Computed values

| compound | symmetry | case | functional | remark | result |
|---|---|---|---|---|---|
| Ge₆S₃Se₂Te | No. 8 | (001)-plane biaxial strain: +2.4%, cell clamped out of plane | PBEsol | doubtful | harmonic mean of the directional hole effective masses 0.307 m0 |
| SrTa₂P₂O₁₁ | No. 8 | - | HSE06 | - | average distance from the P site to its 4 nearest neighbors 1.534 Å |